DFT results

We ran GGA-PBEsol on ScCu2GaO4 (P-3m1) and found that its lattice constant a is 3.086 Å, its lattice constant c is 11.38 Å, its density is 5.413 g/cm³ and its mean distance to the nearest neighbour is 1.881 Å.